First-principles data

m-hafnium dioxide, Liᵢ-Sn(Hf) complex by HSE (remark: shallow levels aren't counted) -> highest stable charge 1 e, lowest stable charge -1 e
Ga0.867Ru0.133As in F-43m, random alloy by r²SCAN -> mean nearest neighbour distances (Ga–As) 2.46 Å, mean nearest neighbour distances (Ru–As) 2.37 Å